Computed values

Formula; Case; Method; Remark; Fermi level at the +2/+1 charge-state crossover, relative to the monolayer WS₂ VBM [eV]
S-on-O substitution near the interface between an amorphous HfO₂ overlayer and a WS₂ monolayer; at a depth of 0.7 Å in amorphous HfO₂ from interface 1, 2-fold coordinated by Hf; TASK; "one site in one model; a metastable level in HSE06; not converged with the cell's size; the same calculation in HSE06 missed its lab check"; 1.20